Simulation summary

Calculations on an ordered monolayer of the sulfonic acid C4H10O3S (R-SO3H → RSO3* + ½ H2, R = butyl) on bare (110)-oriented molybdenum surface with rev-vdW-DF2 (remark: this kind of calculation missed its lab check) yield a molecular areal density of lowest energy per molecule (candidates 3.58, 4.09 and 4.77) of 4.09 molecules/nm². With BEEF-vdW on rev-vdW-DF2 geometries, we obtain for an ordered monolayer of the silanetriol C11H26O3Si (O-H* + R-Si(OH)3 → O-Si(OH)2R* + H2O, R = undecyl) on hydroxylated (0001) surface of α-Al2O3 with a bridging OH coverage of 15.3 per nm² (remark: this kind of calculation missed its lab check; the silanes aren't cross-linked) a grafting density σ with the lower energy per molecule (tested at 3.41 and 5.11) of 3.41 molecules/nm². With rev-vdW-DF2, we obtain for an ordered monolayer of the silanetriol C12H28O3Si (O-H* + R-Si(OH)3 → O-Si(OH)2R* + H2O, R = dodecyl) on hydroxylated α-cristobalite SiO2(101) with 4.9 OH/nm² as single silanols (remark: this kind of calculation missed its lab check; the silanes aren't cross-linked) a grafting density σ with the lower energy per molecule (tested at 2.45 and 4.9) of 4.90 molecules/nm². With rev-vdW-DF2, we obtain for an ordered monolayer of the thiol C11H24OS (R-SH → RS* + ½ H2, R = 11-hydroxyundecyl) on bare Co(0001) (remark: this kind of calculation missed its lab check) a molecular areal density of lowest energy per molecule (candidates 3.81, 4.76 and 5.44) of 5.44 molecules/nm². With optB88-vdW on rev-vdW-DF2 geometries, we obtain for an ordered monolayer of the amine C8H19N (R-NH2 → RNH2*, R = octyl) on bare Cu2O(111) (remark: this kind of calculation missed its lab check; a non-stoichiometric surface may be more stable; at one density or more, not every molecule is bonded to the surface; at one density or more, includes a rearrangement of the surface) a grafting density σ with the lower energy per molecule (tested at 3.23 and 4.84) of 3.23 molecules/nm². Calculations on an ordered monolayer of the alcohol C4H10O (R-OH → RO* + ½ H2, R = butyl) on bare (110)-oriented tungsten surface with optB88-vdW on rev-vdW-DF2 geometries (remark: this kind of calculation missed its lab check) yield a molecular areal density of lowest energy per molecule (candidates 3.54, 4.04 and 4.72) of 3.54 molecules/nm². With r²SCAN+rVV10 on rev-vdW-DF2 geometries, we obtain for an ordered monolayer of the thiol C6HF5S (R-SH → RS* + ½ H2, R = pentafluorophenyl) on bare (111)-oriented copper surface (remark: this kind of calculation missed its lab check; without the metal adatoms that real thiolates bind) a molecular areal density of lowest energy per molecule (candidates 2.6, 3.04 and 3.64) of 3.04 molecules/nm². With optB88-vdW on rev-vdW-DF2 geometries, we obtain for an ordered monolayer of the sulfonic acid C18H38O3S (R-SO3H → RSO3* + H*, R = octadecyl, H* on a surface anion) on bare m-HfO2(-111) surface (remark: this kind of calculation missed its lab check) a grafting density σ with the lower energy per molecule (tested at 2.29 and 4.58) of 2.29 molecules/nm². Calculations on an ordered monolayer of the alkyne C20H38 (R-C≡CH → RCC* + ½ H2, R = octadecyl) on bare (111)-oriented gold surface with BEEF-vdW on rev-vdW-DF2 geometries (remark: this kind of calculation missed its lab check; without the herringbone reconstruction) yield a molecular areal density of lowest energy per molecule (candidates 3.92, 4.58 and 5.49) of 5.49 molecules/nm². With BEEF-vdW on rev-vdW-DF2 geometries, we obtain for an ordered monolayer of the phosphonic acid C8H19O3P (R-PO(OH)2 → RPO3H* + ½ H2, R = octyl) on bare Ag(111) (remark: this kind of calculation missed its lab check) a molecular areal density of lowest energy per molecule (candidates 3.47, 3.97 and 4.63) of 3.97 molecules/nm². Calculations on an ordered monolayer of the amine C12H27N (R-NH2 → RNH2*, R = dodecyl) on bare m-ZrO2(-111) surface with optB88-vdW on rev-vdW-DF2 geometries (remark: this kind of calculation missed its lab check) yield a grafting density σ with the lower energy per molecule (tested at 2.25 and 4.51) of 2.25 molecules/nm². Calculations on an ordered monolayer of the alkyne C6H10 (R-C≡CH → RCC* + ½ H2, R = butyl) on bare (0001)-oriented ruthenium surface with optB88-vdW on rev-vdW-DF2 geometries (remark: this kind of calculation missed its lab check) yield a molecular areal density of lowest energy per molecule (candidates 3.97, 4.54 and 5.29) of 3.97 molecules/nm².